DFT results

Compound	Symmetry	System	Method	Atomic volume [Å^3/atom]
HfPt<sub>2</sub>S<sub>2</sub>Se<sub>4</sub>	P3m1, trigonal	at 1.5 GPa	HSE06+D3	20.8